Q: What does r²SCANh give for MoSn7Zn8Cu16S32 in Cm, no. 8?
A: The ρ is 4.59 g cm⁻³ and the energy relative to competing phases is 26 meV atom⁻¹.

Task: estimate the r2SCAN result for Ag2GeSeS2 in Cmc21, no. 36.
Answer: ρ 5.07 g cm⁻³, energy relative to competing phases 7 meV atom⁻¹ and cohesive energy 3.28 eV atom⁻¹